A Cl atom (in Cl4W; bonded to W, and to Hf of the surface; Cl-W 2.64 Å, Cl-surface Hf 2.59 Å) of the adsorbed product of the step O-H* + WCl5 → O-WCl4* + HCl on hydroxylated monoclinic HfO2(-111) surface (2.3 terminal OH/nm², 2.3 bridging OH/nm²) (adsorbate coverage of 0.76 per nm²) was studied in PBEsol ΔSCF on r2SCAN+rVV10 geometries (remark: not checked against measurements; the product may have lower forms), where its ΔBE(Cl 2p3/2) vs. Cl bonded to H in HCl(g) equals -3.70 eV.

A Cl atom (bonded to Si of the surface) of reacted SiH2Cl2 (split into ClH2Si (on Si) and Cl (on Si)) on bare 2×2 adatom–rest-atom reconstructed (111) face of Si (adsorbate coverage of 0.65 per nm²) was studied in HSE06 ΔSCF on r2SCAN+rVV10 geometries (remark: not checked against measurements; the real surface's full reconstruction is left out; other products may be lower), where its ΔBE(Cl 2p3/2) vs. Cl bonded to Si in SiH2Cl2(g) equals -2.74 eV.

A Cl atom (bonded to 3 Co of the surface) of the adsorbed product of the step TaCl5 → TaCl4* + Cl* on bare Co(0001) (coverage 1.19 per nm²) was studied in r2SCAN ΔSCF on r2SCAN+rVV10 geometries (remark: not checked against measurements; the product may have lower forms), where its ΔEB(Cl 2p3/2) + Φ(adsorbate-free surface), relative to the average over 5 Cl bonded to Ta in gaseous TaCl5 equals -2.32 eV, its initial-state part of the Cl 2p3/2 shift (relative to Cl bonded to Ta in gaseous TaCl5, a mean over 5 such atoms, after adding the adsorbate-free surface's work function) equals 0.24 eV and its final-state (screening) part of the Cl 2p3/2 shift (relative to Cl bonded to Ta in gaseous TaCl5, a mean over 5 such atoms, after adding the adsorbate-free surface's work function) equals -2.56 eV.

A Cl atom (bonded to Si, and to Ti of the surface; one of 2 alike) of intact adsorbed SiCl4 on TiO2(001) (anatase, hydroxylated, terminal OH at 4.7 nm⁻²) (adsorbate coverage of 0.78 per nm²) was studied in HSE06 ΔSCF on r2SCAN+rVV10 geometries (remark: not checked against measurements; the real surface's full reconstruction is left out), where its ΔBE(Cl 2p3/2) vs. Cl bonded to Si in SiCl4(g) equals -1.94 eV.

Within r2SCAN ΔSCF on r2SCAN+rVV10 geometries, a Cl atom (in Cl4Ta; bonded to Ta, and to Ru of the surface; one of 3 alike) of the adsorbed product of the step TaCl5 → TaCl4* + Cl* on bare Ru(0001) (coverage 0.99 per nm²) (remark: not checked against measurements; the product may have lower forms) is found to have a ΔEB(Cl 2p3/2) + Φ(adsorbate-free surface), relative to the average over 5 Cl bonded to Ta in gaseous TaCl5 of -2.09 eV, an initial-state part of the Cl 2p3/2 shift (relative to Cl bonded to Ta in gaseous TaCl5, a mean over 5 such atoms, after adding the adsorbate-free surface's work function) of 0.29 eV and a final-state (screening) part of the Cl 2p3/2 shift (relative to Cl bonded to Ta in gaseous TaCl5, a mean over 5 such atoms, after adding the adsorbate-free surface's work function) of -2.38 eV.

A Cl atom (bonded to Mo, and to Ir of the surface; Cl-Mo 2.54 Å, Cl-surface Ir 2.41 Å) of intact adsorbed MoOCl4 on p(2×2)-O/Ir(111) (0.25 ML, fcc hollow) (adsorbate coverage of 0.98 per nm²) was studied in r2SCAN ΔSCF on r2SCAN+rVV10 geometries (remark: not checked against measurements; at best metastable, as a reacted form is lower), where its Cl 2p3/2 BE shift (after adding the work function of the surface without adsorbates, reference: Cl attached to Mo in MoOCl4 vapor) equals -1.99 eV, its Cl 2p3/2 BE shift, initial-state part (adsorbate-free surface WF added, reference: Cl bonded to Mo in gas-phase MoOCl4) equals 0.65 eV and its Cl 2p3/2 BE shift due to final-state effects, referenced to Cl bound to Mo in MoOCl4 vapor (WF of the adsorbate-free surface added to the BE) equals -2.64 eV.

Within PBEsol ΔSCF on r2SCAN+rVV10 geometries, a Cl atom (bonded to Sn; Cl-Sn 2.33 Å; one of 3 alike) of intact adsorbed SnCl4 on (101)-oriented α-cristobalite SiO2 with surface concentrations of 2.4 × 10¹⁴ OSi(CH3)3/cm² and 2.4 × 10¹⁴ OH/cm² (adsorbate coverage of 0.61 per nm²) (remark: not checked against measurements; one of several forms of this termination) is found to have a ΔBE(Cl 2p3/2) vs. Cl bonded to Sn in SnCl4(g) of -1.86 eV.

A Cl atom (in BCl2; bonded to B) of reacted BCl3 (split into BCl2 (on Ga and O) and Cl (on Ga)) on clean β-Ga2O3(010) slab (adsorbate coverage of 0.73 per nm²) was studied in PBEsol ΔSCF on r2SCAN+rVV10 geometries (remark: not checked against measurements; the surface is metastable, as it has a lower form; other products may be lower), where its ΔBE(Cl 2p3/2) vs. Cl bonded to B in BCl3(g) equals -1.60 eV.

Within RPBE ΔSCF on r2SCAN+rVV10 geometries, a Cl atom (bonded to 3 Cu of the surface) of reacted WO2Cl2 (split into ClO2W (on Cu) and Cl (on Cu)) on pristine copper (111) substrate (adsorbate coverage of 1.14 per nm²) (remark: not checked against measurements; other products may be lower) is found to have a Cl 2p3/2 BE shift (after adding the work function of the surface without adsorbates, reference: Cl attached to W in WO2Cl2 vapor) of -3.78 eV.

Within r2SCAN ΔSCF on r2SCAN+rVV10 geometries, a Cl atom (in Cl2HSi; bonded to Si; Cl-Si 2.07 Å) of reacted SiHCl3 (split into Cl2HSi (on O) and Cl (on Zn)) on fluorinated wurtzite ZnO(10-10), with 11.9 F per nm² (coverage 0.75 per nm²) (remark: not checked against measurements; the surface is metastable, as it has a lower form; other products may be lower) is found to have a ΔBE(Cl 2p3/2) vs. Cl bonded to Si in SiHCl3(g) of 0.38 eV, a Cl 2p3/2 CLS in the initial-state approximation, relative to Cl bonded to Si in isolated SiHCl3 molecules of 1.66 eV and a final-state component ΔE_final of the Cl 2p3/2 shift from Cl bonded to Si in SiHCl3 gas of -1.28 eV.

A Cl atom (in Cl5Si2; bonded to Si; one of 5 alike) of reacted Si2Cl6 (split into Cl5Si2 (on As) and Cl (on Ga)) on clean In0.5Ga0.5As(110) (adsorbate coverage of 0.69 per nm²) was studied in r2SCAN ΔSCF on r2SCAN+rVV10 geometries (remark: not checked against measurements; the alloy is an ordered stand-in; other products may be lower), where its ΔBE(Cl 2p3/2) vs. Cl bonded to Si in Si2Cl6(g) equals -1.30 eV, its Cl 2p3/2 CLS in the initial-state approximation, relative to Cl bonded to Si in isolated Si2Cl6 molecules equals -0.01 eV and its final-state component ΔE_final of the Cl 2p3/2 shift from Cl bonded to Si in Si2Cl6 gas equals -1.29 eV.

A Cl atom (bonded to Ta of the surface; one of 3 alike) of reacted PCl3 (split into P (on N and Ta) and 3 × Cl (on Ta)) on structurally distorted (100)-oriented cubic TaN with a bare surface (adsorbate coverage of 0.65 per nm²) was studied in RPBE ΔSCF on r2SCAN+rVV10 geometries (remark: not checked against measurements; the thin slab distorts; the surface is metastable, as it has a lower form; the slab is probably too thin, so it may be 0.4 eV off; other products may be lower), where its Cl 2p3/2 BE shift (after adding the work function of the surface without adsorbates, reference: Cl attached to P in PCl3 vapor) equals -4.90 eV.

A Cl atom (bonded to Ta; Cl-Ta 2.36 Å) of intact adsorbed TaCl5 on pristine α-Al2O3(0001) (adsorbate coverage of 0.73 per nm²) was studied in HSE06 ΔSCF on r2SCAN+rVV10 geometries (remark: not checked against measurements), where its ΔBE Cl 2p3/2 vs. gaseous TaCl5 reference averaged over 5 Cl atoms bonded to Ta equals -2.56 eV.

A Cl atom (in Cl3Zr; bonded to Zr, and to Ge of the surface) of the adsorbed product of the step ZrCl4 → ZrCl3* + Cl* on clean Ge(100)-p(2×2) with buckled dimers (adsorbate coverage of 0.78 per nm²) was studied in r2SCAN ΔSCF on r2SCAN+rVV10 geometries (remark: not checked against measurements; the product may have lower forms), where its ΔBE(Cl 2p3/2) vs. Cl bonded to Zr in ZrCl4(g) equals -2.57 eV, its Cl 2p3/2 CLS in the initial-state approximation, relative to Cl bonded to Zr in isolated ZrCl4 molecules equals -0.28 eV and its final-state component ΔE_final of the Cl 2p3/2 shift from Cl bonded to Zr in ZrCl4 gas equals -2.29 eV.

Within HSE06 ΔSCF on r2SCAN+rVV10 geometries, a Cl atom (bonded to Si, and to Zr of the surface; one of 2 alike) of intact adsorbed SiCl4 on OH-terminated m-ZrO2(-111) (4.5 bridging OH nm⁻²) (adsorbate coverage of 0.75 per nm²) (remark: not checked against measurements; partly dissociated, with a bond stretched by over 18%; a bond of the surface opens) is found to have a ΔBE(Cl 2p3/2) vs. Cl bonded to Si in SiCl4(g) of -3.44 eV.